Computed values

[r2SCAN shifted to the HSE06 gap] lithium cadmium scandium chloride LiCdScCl₆ (P3̄1c, trigonal): n_⊥c (λ = 589 nm) = 1.86, refractive index at 589 nm for light polarized along c = 1.83
[r2SCAN+rVV10 shifted to the HSE06 gap] C₄H₁₀O₆Zn (C2/c, monoclinic): refractive index n along [100] at λ = 589 nm = 1.49, refractive index at 589 nm for light polarized along b = 1.58, refractive index at 589 nm for light polarized along c = 1.64
[r2SCAN shifted to the HSE06 gap] scandium titanium oxide Sc₂TiO₅ (Pnma, orthorhombic): refractive index n along [100] at λ = 589 nm = 2.18, refractive index at 589 nm for light polarized along b = 2.24, refractive index at 589 nm for light polarized along c = 2.12
[r2SCAN shifted to the HSE06 gap] La6RhO12 (R-3): n_⊥c (λ = 589 nm) = 3.09, refractive index at 589 nm for light polarized along c = 2.43
[r2SCAN+rVV10 shifted to the HSE06 gap] cesium lithium indium bromide CsLiIn₂Br₈ (R32, rhombohedral): n_⊥c (λ = 589 nm) = 1.90, refractive index at 589 nm for light polarized along c = 1.86
[r2SCAN+U shifted to the HSE06 gap] manganese titanium oxide MnTi₃O₈ (P6₃mc, hexagonal): n_⊥c (λ = 589 nm) = 2.51, refractive index at 589 nm for light polarized along c = 2.41
[r2SCAN+rVV10 shifted to the HSE06 gap] PbTcO₄Br (C2/m, monoclinic): refractive index at 589 nm for light polarized along b = 2.16, refractive index at 40° from [001] at a wavelength of 589 nm = 2.37, refractive index at 589 nm in a direction 26° from the a axis = 2.38
[r2SCAN+rVV10 shifted to the HSE06 gap] Ba2SeCl2 (P-3m1): n_⊥c (λ = 589 nm) = 1.98, refractive index at 589 nm for light polarized along c = 1.95
[r2SCAN+rVV10 shifted to the HSE06 gap] CsPuGeS3 (P21/m): refractive index at 23° from [001] at a wavelength of 589 nm = 2.30, refractive index at 589 nm in a direction 43° from the a axis = 2.53, refractive index at 589 nm for light polarized along b = 3.07
[r2SCAN shifted to the HSE06 gap] lanthanum bismuth oxide LaBiO₃ (P2₁/m, monoclinic): refractive index nearly perpendicular to (100) at a wavelength of 589 nm = 2.19, refractive index at 589 nm for light polarized along b = 2.25, refractive index at 8° from [001] at a wavelength of 589 nm = 2.30
[r2SCAN+rVV10 shifted to the HSE06 gap] potassium praseodymium neptunium sulfide K₄Pr₃NpS₈ (R3̄m, rhombohedral): n_⊥c (λ = 589 nm) = 2.55, refractive index at 589 nm for light polarized along c = 2.15
[r2SCAN+U shifted to the HSE06 gap] thallium cerium magnesium chloride TlCeMgCl₆ (P3̄1c, trigonal): n_⊥c (λ = 589 nm) = 1.66, refractive index at 589 nm for light polarized along c = 1.65